Computed values

[PBEsol] Pb2FeTaO6 (1 0 0) (I4/m), 11.2 Å thin film (remark: not the ground state): E_vac − E_VBM = 4.99 eV
[WC] Ge2Si (0 0 1) (C2), 12.1 Å slab, dangling bonds saturated with H: E_vac − E_VBM = 5.06 eV
[HSE06] Sc2Zr2O7 (1 1 0) (C2/m), 10.6 Å thin film: E_vac − E_VBM = 7.81 eV
[r2SCAN] Na3VBr6 (1 0 0) (C2), 10.1 Å thin film (remark: doubtful: the cells may differ in a second way, such as a distortion that only some of them made, so their differences needn't come from the stated change): E_vac − E_VBM = 6.04 eV
[r2SCAN] K2AgAuTe2 (11-20) (P-6m2), 4.7 Å thin film: E_vac − E_VBM = 4.14 eV
[HSEsol] H3OBr (R3m), two-dimensional (2D) nanosheet, 1 monolayer (remark: doubtful): E_vac − E_VBM = 8.58 eV
[r2SCAN] NaGeBiTe3 (P3m1), (11-20) surface, 4.3 Å film: E_vac − E_VBM = 4.75 eV
[HSE06] RbIn4I5 (I4/m), (100) surface, 10.9 Å film: E_vac − E_VBM = 5.23 eV
[HSE06+D3] Ga3TeSeS (Cm), two-dimensional (2D) nanosheet, 2 monolayers (remark: doubtful): E_vac − E_VBM = 5.44 eV
[HISS] fluorite-type RaF2 (1 1 0), 9.0 Å thin film: E_vac − E_VBM = 8.38 eV
[HSE06@PBE] SiGe (0001) (P-6m2), 19.3 Å slab, dangling bonds saturated with H: E_vac − E_VBM = 4.56 eV
[r2SCAN] Fr2RbSb (0001) (P63/mmc), 18.0 Å thin film: E_vac − E_VBM = 1.82 eV
[TASK] TaAlN2 (P3m1), (11-20) surface, 6.2 Å film: E_vac − E_VBM = 3.25 eV
[HSE06] UBi2O6 (10-10) (P-3m1), 10.0 Å thin film: E_vac − E_VBM = 6.86 eV
[LDA] Mg3ZnO4 (0 1 0) (Cm), 8.2 Å thin film: E_vac − E_VBM = 5.79 eV
[LDA] Mo2S2SeTe (Pm), two-dimensional (2D) nanosheet, 3 monolayers (remark: doubtful): E_vac − E_VBM = 4.27 eV
[HSE06] LiRuO3 (0 0 1) (Pnma), 10.0 Å thin film: E_vac − E_VBM = 6.24 eV
[r²SCAN+rVV10] orthorhombic CaPbO3 (0 0 1), 11.3 Å thin film: E_vac − E_VBM = 6.26 eV
[HISS+SOC] In2Al3P3As2 (0 1 0) (Cm), 4.0 Å thin film: E_vac − E_VBM = 6.30 eV
[vdW-DF-cx] PtS2 (Pbca), two-dimensional (2D) nanosheet, 1 monolayer: E_vac − E_VBM = 5.76 eV
[r2SCAN] KGeF2Cl (0 1 0) (P21/m), 11.7 Å thin film: E_vac − E_VBM = 6.36 eV
[r²SCAN+D3(BJ)-ATM] KAgSe (P4/nmm), (100) surface, 4.4 Å film: E_vac − E_VBM = 2.63 eV
[HLE17] KNCO (R3m), (11-20) surface, 6.2 Å film: E_vac − E_VBM = 6.95 eV
[HISS] ZnMoO4, Zn-site B in a sheet, substituted fraction x = 1/6 (remark: doubtful): E_vac − E_VBM = 6.88 eV
[LDA] Cs2PdS2 (0 1 0) (Immm), 7.4 Å thin film: E_vac − E_VBM = 3.48 eV
[HSEsol] Sr2CuO2Br (R-3m), (11-20) surface, 8.0 Å film: E_vac − E_VBM = 4.45 eV
[LDA] CdZn3S2Se2 (0 1 0) (Cm), 4.0 Å thin film: E_vac − E_VBM = 6.10 eV
[TASK] Sb2SSe2 (R3m), two-dimensional (2D) nanosheet, 1 monolayer (remark: doubtful): E_vac − E_VBM = 5.89 eV
[SOGGA] Na2TlPS4 (1 0 0) (I-42m), 10.6 Å thin film: E_vac − E_VBM = 5.47 eV
[PBEsol] Cs2PtF4Cl2 (1 0 0) (I4/mmm), 10.4 Å thin film: E_vac − E_VBM = 6.61 eV
[PBEsol] Cd4SnSe5 (1 0 0) (I4/mmm), 4.0 Å thin film: E_vac − E_VBM = 5.21 eV
[r²SCAN+rVV10] Hf2TiSe6 (P-31m), two-dimensional (2D) nanosheet, 2 monolayers: E_vac − E_VBM = 5.67 eV